First-principles data

At the PET-OMAD-S (machine-learned potential) level, the (100) surface of RuSeTe (Pmn21) (9.8 Å film) shows a surface energy of 1.17 J/m2.

At the PET-OMat-S (machine-learned potential) level, the (001) monoclinic disilver carbonate surface (4.9 Å thick film) shows a surface energy of 0.31 J/m2.

At the optB88-vdW level, the (001) ScInO3 surface (C2/m, No. 12) (13.1 Å thick film) (remark: doubtful: it includes the strain energy of another functional's geometry) shows a surface energy of 0.98 J/m2.

According to LDA, the (11-20) surface of Cd2Zn3S3Se2 (R3m) (7.9 Å film) has a surface energy of 0.43 J/m2.

At the PET-OMat-S (machine-learned potential) level, the (10-10) MnCrSe2 surface (P-3m1, No. 164) (9.9 Å thick film) (remark: not the ground state) shows a surface energy of 0.42 J/m2.

At the PET-OMat-S (machine-learned potential) level, the (11-20) ZnCdS2 surface (R3m, No. 160) (4.0 Å thick film) shows a surface energy of 0.26 J/m2.

According to PBE, the (110) rock-salt lead monoselenide surface (6.6 Å thick film) has a surface energy of 0.51 J/m2.

At the PET-OMat-S (machine-learned potential) level, the (100) ReNbSi4 surface (C2/m, No. 12) (15.8 Å thick film) shows a surface energy of 1.81 J/m2.